crystal  space group  method  remark  highest-frequency Γ mode without LO–TO splitting [cm-1]
Ca2ScO3  Immm  PBEsol  without LO-TO splitting  432
IrNiO4  P2/c  PBEsol  doubtful; without LO-TO splitting  692
SrMg₂Ag₄  I4/mmm  PBEsol  without LO-TO splitting  354
Pd₃Au₃Cu₂  Immm  PET-MAD-S 1.6 (machine-learned potential)  without LO-TO splitting  201
Y2CuAl3  P3m1  PET-OMat-S (machine-learned potential)  without LO-TO splitting  360
TiRuFeAl  F4̄3m  MACE-MPA-0 (machine-learned potential)  without LO-TO splitting  327
Sc₃Rh₂Al  P4/mmm  PET-OMAD-S (machine-learned potential)  without LO-TO splitting  303
LiScIrSb  F4̄3m  PET-OMAD-S (machine-learned potential)  without LO-TO splitting  356
YNi₂In  R3̄m  MACE-MPA-0 (machine-learned potential)  without LO-TO splitting  182
SrCa2MgAu4  R-3m  PBEsol  without LO-TO splitting  245
ScRu₂CoGa₄  R3̄m  PBEsol  without LO-TO splitting  296
InNiO₃  R3c  PBEsol  without LO-TO splitting  585
HfPd₂Ag  P4/mmm  PET-OMat-S (machine-learned potential)  without LO-TO splitting  177
BaMgAl₂Si  Imm2  PET-OMAD-S (machine-learned potential)  without LO-TO splitting  339
Pt₅PdCu₆  P2/m  EAM (force field)  without LO-TO splitting  246
LaPdGeP  P4/nmm  PBEsol  without LO-TO splitting  385